Computed values

Compound  Symmetry  Functional  Remark  Total magnetic moment per atom [μB/atom]
Li3TlTiSe4  P-43m  r²SCAN+rVV10  -  0.00
CuCl4  P21/c  r²SCAN+rVV10  the magnetic order is undecided  0.20
HoTl  P4/mmm  DFT-PBE  4f moments left out  0.00
Nb3Ir3Ga2As  I-4m2  DFT (r2SCAN)  -  0.00
K2MnWO5  P4mm  r²SCAN+U  -  0.00
lithium niobite (LiNbO2)  P6_3/mmc  hybrid DFT (HSE06)  -  0.00
YZnSi  P63/mmc  DFT (r2SCAN)  -  0.00
Ba2FeTcO6  P4/mmm  r²SCAN+U  -  0.00
Na4SrP2  R-3m  DFT (r2SCAN)  -  0.00
BiRuSe  P2_1/c  DFT (r2SCAN)  -  0.00
Hf6Zr2C  Fm-3m  DFT (r2SCAN)  -  0.00
LaMnAl  P4/nmm  DFT (r2SCAN)  -  0.00
La4Cu5Sb8  P4mm  DFT (r2SCAN)  -  0.00
KMn2H5  I222  DFT (r2SCAN)  -  0.00
Ni4Be2Al3  I4/mmm  DFT-PBE  -  0.00
Cs2CoSiO4  Cmc2_1  r²SCAN+U  -  0.00
Li2BaAs2  I4/mmm  r²SCAN+rVV10  -  0.00
Th2Ti2Sb2O3  I4/mmm  DFT (r2SCAN)  the magnetic order is undecided  0.05
Co3Ni2Zn  C2/m  r²SCAN+rVV10  -  1.05
Al2SbAsO6  R3  rev-vdW-DF2  -  0.00
Na3Ge2Br7  C2/m  r²SCAN+rVV10  -  0.00
bromine monofluoride (BrF)  P2_1  r²SCAN+rVV10  -  0.00
PaOs  Pm-3m  DFT (r2SCAN)  -  0.00
Os2TiAl  Fm-3m  DFT (r2SCAN)  -  0.00
CaRh3B2  P6/mmm  DFT-PBE  -  0.00
HoTiSi  P4/nmm  DFT-PBE  4f moments left out  0.05
U3Sb2As3  P2_1/m  r²SCAN+rVV10  -  0.36
GdScF6  R-3  r²SCAN+rVV10  -  0.88
Y3MnAl3Ge2  P-62m  DFT-PBE  -  0.00
Cs3GdHg3O6  R-3m  DFT-PBE  -  0.54
SrReRhSi2  P4/nmm  DFT (r2SCAN)  -  0.00
Li13Cr5O18  C2/c  r²SCAN+U+rVV10  the magnetic order is undecided  0.19